Calculated properties

beta-Ga2O3, cerium replacing gallium (Ce_Ga), charge state +1, on the octahedral gallium site by PBEsol => smallest eigenvalue of the on-site force-constant matrix of Ce 15.4 eV/Å², middle eigenvalue of the on-site force-constant matrix of Ce 21.7 eV/Å², on-site force constant of Ce along the stiffest direction 26.2 eV/Å²